AlGaB2N4 in Cm, Cm order with 46% unlike pairs by PET-MAD-S 1.6 (machine-learned potential) → energy relative to the Cm order with 54% unlike pairs 46.30 meV/atom
GaAl2InAs3Sb in Cm, Cm order with 46% unlike pairs by LDA (remark: doubtful: it includes the strain energy of another functional's geometry) → energy relative to the Cm order with 54% unlike pairs 0.311 meV/atom